AlScLa2O6 (#148) by r2SCAN → static dielectric constant 31.5
CdHfO3 (cadmium hafnate) (#148) by r2SCAN → static dielectric constant 15.2
NdCuO2 (P63/mmc) by PBEsol → static dielectric constant 12.2
Mg2AlTaO6 (R3) by r2SCAN → static dielectric constant 13.3
BeZnK4O4 (#23) by r2SCAN → static dielectric constant 9.7
InCdIO6 (#150) by HSE06+D3 → static dielectric constant 10.6
Hg2PCl2 (#12) by r2SCAN+rVV10 → static dielectric constant 22.8
ScAlO3 (scandium aluminate) (#161) by r2SCAN → static dielectric constant 14.9
Hg3PCl3 (#164) by r2SCAN+rVV10 → static dielectric constant 18.4
K7LiSc8Cl16F16 (Fmm2) by r2SCAN → static dielectric constant 8.0
Ba2Cu2O3 (C2/m) by r2SCAN → static dielectric constant 10.0